Computed values

With HSE12s, we obtain for RuCoNiAl3 in #156 a theoretical band gap of 0.00 eV.